DFT results

r2SCAN meta-GGA run on Sr2Th4H13 (P4mm) finished: bulk modulus = 68 GPa
DFT (PBEsol) run on hexagonal TcMn6Os (P-6m2, No. 187) finished: calculated band gap = 0.00 eV